First-principles data

Formula, Symmetry, Case, Theory, Result, experiment
TiW, Cmmm, "hafnium-for-titanium substitution, 6.25% Hf", DFT (LDA), unit-cell parameter a 3.120 Å; lattice constant b 4.506 Å; cell parameter along the c axis 4.381 Å; average bond length at the dopant site (8 nearest neighbors) 2.757 Å; change in average atomic volume 0.824 %, -
CaAgCoAs2, I-4m2, "palladium-for-cobalt substitution, 1 in 6", DFT-PBE, unit-cell parameter a 4.219 Å; cell parameter along the c axis 10.86 Å; average bond length at the dopant site (4 nearest neighbors) 2.732 Å; change in average atomic volume 0.999 %, -
PtPdGeSi, Pmn21, -, DFT-PBEsol, unit-cell parameter a 3.579 Å; lattice constant b 5.685 Å; cell parameter along the c axis 6.057 Å; ρ_calc 10.84 g cm⁻³; mean nearest-neighbor separation 2.450 Å; minimum nearest-neighbour distance 2.421 Å, -
ZrSSe, P-3m1, -, PBE+D3(BJ), unit-cell parameter a 3.588 Å; cell parameter along the c axis 12.05 Å; ρ_calc 5.001 g cm⁻³; mean nearest-neighbor separation 2.611 Å; mean interlayer d-spacing 6.025 Å, -
SnSi2Ge3, I-4m2, "phosphorus-for-germanium substitution (next to 2 Si and 2 Sn), under +1% of biaxial strain in the (001) plane, 1 in 15", DFT-PBEsol, unit-cell parameter a 4.085 Å; cell parameter along the c axis 17.02 Å; average bond length at the dopant site (4 nearest neighbors) 2.476 Å; change in average atomic volume -0.526 %, -
TiMoN2, P-6m2, -, DFT (LDA), unit-cell parameter a 2.849 Å; cell parameter along the c axis 5.305 Å; ρ_calc 7.651 g cm⁻³; mean nearest-neighbor separation 2.112 Å; minimum nearest-neighbour distance 2.110 Å, -
AgCu, P4/nmm, -, DFT-r2SCAN, unit-cell parameter a 2.813 Å; cell parameter along the c axis 7.284 Å; ρ_calc 9.880 g cm⁻³; mean nearest-neighbor separation 2.588 Å; minimum nearest-neighbour distance 2.474 Å, AgCu (amorphous): density 9.75 g/cm³ (metallic glass)
CsGdCdTe3, Cmcm, "antimony-for-tellurium substitution (3-fold site), 1 in 18", DFT-PBEsol, unit-cell parameter a 4.459 Å; lattice constant b 16.85 Å; cell parameter along the c axis 11.66 Å; average bond length at the dopant site (3 nearest neighbors) 2.999 Å; change in average atomic volume -0.380 %, -
ordered AlSe0.25S0.75, P3m1, -, PBE+D3(BJ), unit-cell parameter a 3.595 Å; cell parameter along the c axis 15.92 Å, -
fluorite MgF2, Fm-3m, -, DFT-PBE, unit-cell parameter a 4.985 Å; ρ_calc 3.341 g cm⁻³; mean nearest-neighbor separation 2.158 Å; mean interatomic distance between magnesium and its 8 nearest neighbouring atoms 2.158 Å, "MgF2 (sellaite, P42/mnm): density 3.177 g/cm³ (X-ray)"
La3YO6, Pm, -, DFT-PBEsol, unit-cell parameter a 5.966 Å; lattice constant b 3.852 Å; cell parameter along the c axis 6.653 Å; lattice parameter β (conventional cell) 90.17 deg, -
Ti3InN4, Pm-3m, -, DFT-PBEsol, unit-cell parameter a 4.337 Å, -
Mg4GeSiO8, Ima2, "Ag substituting for Mg (site 1 of 4), 1 in 8", DFT-PBE, unit-cell parameter a 5.865 Å; lattice constant b 8.640 Å; cell parameter along the c axis 11.72 Å; average bond length at the dopant site (6 nearest neighbors) 2.253 Å; change in average atomic volume 3.516 %, -
cupric oxide, P42/mmc, "nitrogen-for-oxygen substitution, 25% N", DFT-PBE, unit-cell parameter a 2.934 Å; cell parameter along the c axis 5.118 Å; average bond length at the dopant site (4 nearest neighbors) 1.912 Å; change in average atomic volume -1.798 %, -
ZrGeTe4, Cmc21, "Bi substituting for Te (site 1 of 4), 1 in 24", r²SCAN+D3(BJ), unit-cell parameter a 3.976 Å; lattice constant b 16.24 Å; cell parameter along the c axis 11.08 Å; average bond length at the dopant site (3 nearest neighbors) 3.020 Å; change in average atomic volume -0.538 %, -
monoclinic barium bismuthate, C2/m, "lead-for-bismuth substitution (site 1 of 2), 12.5% Pb", DFT-PBEsol, unit-cell parameter a 10.59 Å; lattice constant b 6.119 Å; cell parameter along the c axis 6.169 Å; average bond length at the dopant site (6 nearest neighbors) 2.218 Å; change in average atomic volume -0.543 %, -